Computed values

* rhombohedral GaAl6N3As4 (space group R3m): DFT (r2SCAN) density of states within about 0.4 eV of the Fermi energy 0.066 states/eV per atom
* beta-MoGe2 (space group I4/mmm): hybrid DFT (HSE06) density of states within about 0.4 eV of the Fermi energy 0.106 states/eV per atom, highest phonon frequency at q = 0 for the cell used in the calculation 280.5 cm⁻¹
* tetragonal Zr8LiPdAg2 (space group I4/mmm): DFT (r2SCAN) density of states within about 0.4 eV of the Fermi energy 0.673 states/eV per atom, highest phonon frequency at q = 0 for the cell used in the calculation 407.0 cm⁻¹, ΔH_mix relative to Zr4PdAg (P4/mmm) and Zr4LiAg (P4/mmm) -9.736 meV per atom
* Sc5Nb2O12 (space group C2/m), -1% biaxial strain in the (100) plane: DFT (PBEsol) density of states within about 0.4 eV of the Fermi energy 0.057 states/eV per atom, strain energy 1.949 meV per atom, mean biaxial stress (tension positive) -2.823 GPa
* tetragonal Ti2AgAl8 (space group P4/mmm): DFT (PBEsol) density of states within about 0.4 eV of the Fermi energy 0.423 states/eV per atom, G_VRH 54.34 GPa, modulus of elasticity (Hill average) 138.2 GPa, single-crystal elastic constant C11 175.7 GPa, single-crystal elastic constant C12 59.78 GPa, single-crystal elastic constant C13 79.43 GPa
* rhombohedral Ge3SbGaTe6 (space group R3m): r2SCAN+SOC density of states within about 0.4 eV of the Fermi energy 0.300 states/eV per atom
* NbW4VC6 (space group P-6m2): DFT (PBEsol) density of states within about 0.4 eV of the Fermi energy 0.424 states/eV per atom, G_VRH 226.1 GPa, modulus of elasticity (Hill average) 562.0 GPa, single-crystal elastic constant C11 629.8 GPa, single-crystal elastic constant C12 237.8 GPa, single-crystal elastic constant C13 167.4 GPa
* orthorhombic Mn3CoRu5Bi3 (space group Imm2): DFT (PBEsol) density of states within about 0.4 eV of the Fermi energy 0.562 states/eV per atom, spin polarization near the Fermi level 71.53 %, highest phonon frequency at q = 0 for the cell used in the calculation 222.3 cm⁻¹, maximum site-projected spin moment 3.613 Bohr magnetons, ΔH_mix relative to MnRu2Bi (Fm-3m) and MnCo2Bi (Fm-3m) 5.471 meV per atom
* tetragonal MnCu (space group P4/mmm): WC density of states within about 0.4 eV of the Fermi energy 0.708 states/eV per atom, maximum site-projected spin moment 3.330 Bohr magnetons
* trigonal TiMo3Se2Te6 (space group P3m1), -2% strain applied along the [1-100] axis: r2SCAN+rVV10 density of states within about 0.4 eV of the Fermi energy 0.261 states/eV per atom, strain energy 3.693 meV per atom, axial stress under uniaxial loading (tensile positive) -2.345 GPa
* tetragonal Nb2IrPt5 (space group I4/mmm): LDA (VWN) density of states within about 0.4 eV of the Fermi energy 0.943 states/eV per atom
* orthorhombic HfPd2Au (space group Fmmm): r2SCAN+SOC density of states within about 0.4 eV of the Fermi energy 0.289 states/eV per atom